Calculated properties

| crystal | space group | functional | shortest distance from Sc to another atom [Å] |
|---|---|---|---|
| monoclinic Sc2Se3 | #12 | DFT-r2SCAN | 2.686 |